Computed values

At the r2SCAN level, AlAuCu6 [P-6m2] shows an average volume per atom of 12.6 Å^3/atom.
At the PBEsol level, GaMoSb [I4mm] shows an average volume per atom of 16.9 Å^3/atom.